Calculated properties

Task: estimate the DFT (r2SCAN) result for missing O atom with 2 F atoms added, near the boundary of amorphous HfO2 on amorphous InGaZnO4 (distance from interface 1 into the amorphous InGaZnO4: 6.3 Å) (remark: one site in one model; a nearby site is lower; a lower state of another sort isn't counted; a lower structure may be missing; not checked against measurements).
Answer: E_bind(2 F) referenced to free atoms, positive for binding, at EF = EV of a-InGaZnO4 6.21 eV, energy released on binding 2 free F atoms, for EF at mid-gap of amorphous InGaZnO4 7.73 eV and energy required to remove 2 F as free atoms, with EF at the CBM of amorphous InGaZnO4 9.24 eV

Task: estimate the r2SCAN on HSE06 geometries result for a carbon–silicon divacancy (Vac_C–Vac_Si) in 3C-SiC (3C polytype, charge -1, spin 1/2, about Cs symmetry, nucleus: C with 4 Si at 1.88 to 1.91 Å, 2.94 Å from the atom with the most spin, mean of 2 alike).
Answer: net unpaired spin inside the atomic Voronoi polyhedron 0.035 electrons

Q: What does DD-r2SCAN give for an Ir atom occupying a Si lattice site (Ir_Si) in alpha-quartz SiO2 (total magnetization (μB): 1 for q = +2, 0 for q = +1) (remark: such values missed their lab check)?
A: The vertical photoluminescence energy for electron capture at charge +2 is 7.95 eV, the E_abs for electron photoemission to the conduction band from q = +1 (vertical) is 10.40 eV, the vertical optical emission energy, defect to valence band, charge +1 before capture is 0.18 eV and the vertical valence-band-to-defect transition energy, initial charge +2 is 2.63 eV.

Task: estimate the r2SCAN ΔSCF result for an O atom (neighbours Zn at 1.93 Å (which has 3 O), Zn at 1.94 Å (4 O), Zn at 2.01 Å (4 O), In at 2.26 Å (6 O); 3.41 Å from the defect) at an O vacancy holding one H (charge -1; as H on metal; the missing O was bonded to 2 Ga and 1 Zn; nearest metals Ga at 1.8 Å, Ga at 1.9 Å, Zn at 2.4 Å, Zn at 3.1 Å and Zn at 3.3 Å) in reduced-density amorphous InGaZnO4 (ρ = 5.24 g cm⁻³) (remark: not checked against measurements; a learned potential made the glass; metals trap two of the electrons, and in HSE06 such forms are almost never as stable as charge +1; without the cell's charged background, about 0.2 eV higher per unit of positive charge).
Answer: O 1s core-level binding energy shift relative to the O average in the defect-free film 0.19 eV

Q: What does r2SCAN ΔSCF give for Sb at a substitutional site paired with Zn at a substitutional site (Sb_Si–Zn_Si) in Si (charge -1, atom: Zn with 3 Si at 2.32 Å and 1 Sb at 2.57 Å, part of the defect) (remark: such values missed their lab check, which had only other elements; one k-point can split like atoms by about 0.3 eV)?
A: The ΔEB(Zn 2p) relative to Zn_Si (q = -2) is 0.55 eV, the initial-state contribution to the Zn 2p core-level shift relative to substitutional Zn on the Si site in charge state -2 is 0.42 eV and the Zn 2p XPS shift due to final-state effects (referenced to zinc substituting for silicon in the -2 charge state) is 0.13 eV.

Q: What does LAK on r2SCAN geometries give for an O atom (bonded to 1 Ga and 3 Zn; to 1 Ga and 2 Zn without the defect; 3.17 Å from the defect) at an O vacancy holding one H (charge -1; as H on metal; the missing O was bonded to 2 Ga and 2 Zn; nearest metals Ga at 1.8 Å, Zn at 2.6 Å, Zn at 2.8 Å, Zn at 3.3 Å and Zn at 3.4 Å) in Ga-Zn-O in the amorphous phase (Ga:Zn at. ratio 1:2) (remark: such values missed their lab check; a learned potential made the glass; metals trap two of the electrons, and in HSE06 such forms are almost never as stable as charge +1; includes a lasting rearrangement of the glass)?
A: The nuclear quadrupole coupling constant C_Q of ¹⁷O is 3.14 MHz.

Q: What does one-shot HSE06 on r2SCAN+rVV10 orbitals and geometries give for a freestanding anatase-phase (I41/amd) TiO2 nanosheet with (101) faces and 4 cation layers (double-sided adsorption, 4 HF per side per (2×1) cell of 39 Å²) (remark: not checked against measurements)?
A: The E_surf (mean of both faces, relative to the crystal and free HF at 0 K) is -0.96 J/m2 and the reaction energy per HF taken up by the bare film (negative if exothermic) is -0.929 eV.

Task: estimate the rev-vdW-DF2 result for the dissociation of adsorbed CH2CH into adsorbed CH2C and H on the Al/Ir-terminated IrAl(110) surface.
Answer: stretched C-H bond length in the TS geometry (bond breaking) 1.51 angstrom, imaginary frequency of the transition state (magnitude, rigid slab) 646 cm⁻¹, total net Bader charge of the adsorbed species in the TS geometry -0.85 e and ZPVE correction to the forward barrier height -0.12 eV